compound & space group & theory & remark & excess enthalpy over a mechanical mixture of P$\bar{3}$m1 PtSe$_2$ and P$\bar{3}$m1 PtS$_2$ [meV per atom] \\
\hline
ordered PtSe$_{1.5}$S$_{0.5}$ & No. 164 & DFT (LDA) & doubtful: it includes the strain energy of another functional's geometry & 6.863 \\
PtSeS & P3m1 & DFT (LDA) & doubtful: it includes the strain energy of another functional's geometry & 10.48 \\